In2STeSe (space group Cc)
functional: r2SCAN meta-GGA
volume per atom: 31.5 Å3/atom

FrRbKH3 (space group C2/m)
functional: DFT (PBEsol)
volume per atom: 26.6 Å3/atom

ordered CaS0.25Se0.75 (space group Pmmm)
functional: r2SCAN+SOC
volume per atom: 25.4 Å3/atom

ZrPtCuSn (space group F-43m)
functional: DFT (PBEsol)
volume per atom: 17.1 Å3/atom

ordered Sn0.7Si0.3 (space group R3m)
functional: HISS
volume per atom: 29.6 Å3/atom

TaW2MoCo2 (space group Fmm2)
functional: GAM
volume per atom: 14.4 Å3/atom

YMoC2 (space group P6_3/mmc)
functional: SG4
volume per atom: 12.2 Å3/atom

LaAlTe2 (space group Pm), -3.6% uniaxial strain along [001]
functional: SCAN0
volume per atom: 28.7 Å3/atom

Cd2SPo (space group I-42d)
functional: PET-MAD-S 1.6 (machine-learned potential)
volume per atom: 31.1 Å3/atom

MgPd3Pt2 (space group P-3m1)
functional: EAM (force field)
volume per atom: 16.0 Å3/atom

Ba2MgSe2I2 (space group I4/mmm)
functional: r2SCAN meta-GGA
volume per atom: 34.7 Å3/atom

tetracyanoethylene (space group P2_1/c)
functional: HSE06+D3(BJ)
volume per atom: 15.6 Å3/atom

RhZn2Al6 (space group P-62m)
functional: HSE06 hybrid DFT
volume per atom: 15.6 Å3/atom

Bi4Se4Br3Cl (space group Cm)
functional: DFT-LDA
volume per atom: 29.2 Å3/atom

SrGeS2 (space group Pm)
functional: PET-OMat-S (machine-learned potential)
volume per atom: 24.0 Å3/atom

AtCl3 (space group Cmc2_1)
functional: r2SCAN+D3(BJ)
volume per atom: 31.2 Å3/atom

YbNi2Si2 (space group I4/mmm), -1.5% biaxial strain in the (100) plane
functional: HSE06 hybrid DFT
volume per atom: 14.7 Å3/atom

Nb2Ag (space group P4/nmm)
functional: HSE06 hybrid DFT
volume per atom: 17.7 Å3/atom

HfZr2S6 (space group C2/m)
functional: PET-OMat-S+D3(BJ) (machine-learned potential)
volume per atom: 21.8 Å3/atom

BeCu2GeS4 (space group I-42m)
functional: DFT (PBEsol)
volume per atom: 16.8 Å3/atom

Ca2ZnNSb (space group P4/mmm)
functional: vdW-DF3-opt2
volume per atom: 19.8 Å3/atom

MgSrAu2Zn2 (space group P-3m1)
functional: DFT-LDA
volume per atom: 19.9 Å3/atom

BaTiF6 (space group Cmme)
functional: r2SCAN+D3(BJ)
volume per atom: 13.7 Å3/atom

HfAu4Si (space group Cmmm)
functional: HSE06 hybrid DFT
volume per atom: 17.8 Å3/atom